With r2SCAN, we obtain for FeNi9Pt2 (space group P4/mmm, No. 123) a shear modulus μ of 97.2 GPa, an elastic modulus (E) of 254 GPa, a Poisson's ratio (μ) of 0.31, a theoretical density of 11.7 g cm⁻³, an incompressibility K of 220 GPa and a universal anisotropic index of 0.71. Calculations on Cu2HfS3 (space group C2/m, No. 12) with r2SCAN yield a shear modulus μ of 23.3 GPa, an elastic modulus (E) of 61.1 GPa, a Poisson's ratio (μ) of 0.31, a theoretical density of 5.98 g cm⁻³, an incompressibility K of 45.2 GPa and a universal anisotropic index of 2.5. With r2SCAN, we obtain for Zr2PdGa3 (space group Cm, No. 8) a shear modulus μ of 63.8 GPa, an elastic modulus (E) of 165 GPa, a Poisson's ratio (μ) of 0.29, a theoretical density of 7.89 g cm⁻³, an incompressibility K of 131 GPa and a universal anisotropic index of 0.35. With r2SCAN+rVV10, we obtain for YbIn2Se4 (space group Cccm, No. 66) a shear modulus μ of 18.4 GPa, an elastic modulus (E) of 47.8 GPa, a Poisson's ratio (μ) of 0.30, a theoretical density of 6.38 g cm⁻³, an incompressibility K of 38.6 GPa and a universal anisotropic index of 1.2. With r2SCAN+rVV10, we obtain for C7H8N2O4 (space group P-1, No. 2) a shear modulus μ of 7.9 GPa, an elastic modulus (E) of 20.8 GPa, a Poisson's ratio (μ) of 0.31, a theoretical density of 1.56 g cm⁻³, an incompressibility K of 13.9 GPa and a universal anisotropic index of 14. Calculations on C14H14N8NiO2 (space group P21/c) with r2SCAN+rVV10 yield a shear modulus μ of 8.6 GPa, an elastic modulus (E) of 21.9 GPa, a Poisson's ratio (μ) of 0.28, a theoretical density of 1.74 g cm⁻³, an incompressibility K of 14.2 GPa and a universal anisotropic index of 3.1. With r2SCAN, we obtain for Mg6RhAg5 (space group Immm, No. 71) a shear modulus μ of 30.4 GPa, an elastic modulus (E) of 80.6 GPa, a Poisson's ratio (μ) of 0.33, a theoretical density of 6.26 g cm⁻³, an incompressibility K of 76.9 GPa and a universal anisotropic index of 3.1. Calculations on HfRuGe (space group P-62m, No. 189) with r2SCAN yield a shear modulus μ of 102 GPa, an elastic modulus (E) of 261 GPa, a Poisson's ratio (μ) of 0.29, a theoretical density of 12 g cm⁻³, an incompressibility K of 203 GPa and a universal anisotropic index of 0.04. With r2SCAN, we obtain for Bi4O5Br2 (space group P21, No. 4) a shear modulus μ of 22.1 GPa, an elastic modulus (E) of 55.2 GPa, a Poisson's ratio (μ) of 0.25, a theoretical density of 7.93 g cm⁻³, an incompressibility K of 34.8 GPa and a universal anisotropic index of 0.65. With r2SCAN, we obtain for TaNbMoCr (space group F-43m, No. 216) a shear modulus μ of 85.6 GPa, an elastic modulus (E) of 223 GPa, a Poisson's ratio (μ) of 0.30, a theoretical density of 11 g cm⁻³, an incompressibility K of 191 GPa and a universal anisotropic index of 0.26. With r2SCAN+U, we obtain for vonsenite (Fe3O2(BO3)) a shear modulus μ of 62.5 GPa, an elastic modulus (E) of 167 GPa, a Poisson's ratio (μ) of 0.34, a theoretical density of 4.76 g cm⁻³, an incompressibility K of 170 GPa and a universal anisotropic index of 0.95. Measurements on it find a density of 4.7 g/cm³ (paigeite). With r2SCAN+U, we obtain for Mn2FeCr3O8 (space group R-3m, No. 166) a shear modulus μ of 64.6 GPa, an elastic modulus (E) of 173 GPa, a Poisson's ratio (μ) of 0.34, a theoretical density of 4.91 g cm⁻³, an incompressibility K of 184 GPa and a universal anisotropic index of 0.44. Calculations on Y6Au2Se3S (space group C2/m, No. 12) with r2SCAN yield a shear modulus μ of 37.5 GPa, an elastic modulus (E) of 96.7 GPa, a Poisson's ratio (μ) of 0.29, a theoretical density of 6.82 g cm⁻³, an incompressibility K of 76.1 GPa and a universal anisotropic index of 1.7. Calculations on PdAu3Zn (space group P-1) with r2SCAN yield a shear modulus μ of 20.2 GPa, an elastic modulus (E) of 58.0 GPa, a Poisson's ratio (μ) of 0.44, a theoretical density of 15.6 g cm⁻³, an incompressibility K of 151 GPa and a universal anisotropic index of 4.5. Calculations on MoCo2Zn (space group P4/mmm) with r2SCAN yield a shear modulus μ of 82.5 GPa, an elastic modulus (E) of 213 GPa, a Poisson's ratio (μ) of 0.29, a theoretical density of 9.19 g cm⁻³, an incompressibility K of 169 GPa and a universal anisotropic index of 2.9. Calculations on VCr2B6 (space group P6/mmm, No. 191) with r2SCAN yield a shear modulus μ of 221 GPa, an elastic modulus (E) of 512 GPa, a Poisson's ratio (μ) of 0.16, a theoretical density of 5.20 g cm⁻³, an incompressibility K of 245 GPa and a universal anisotropic index of 0.27.